r2SCAN run on an extra O atom in amorphous Ta50N32O18, in one cell, at the highest saddle of the easiest endless path, with nearby atoms Ta 1.93, Ta 1.97, Ta 2.30, Ta 2.41 Å away (remark: a learned potential made the glass; no mode is imaginary here, as the unstable one also moves the host) finished: vibrational frequency of O in the fixed host (lowest of three modes) = 223 cm⁻¹, vibrational frequency of O in the fixed host (middle of three modes) = 252 cm⁻¹, vibrational frequency of O in the fixed host (highest of three modes) = 788 cm⁻¹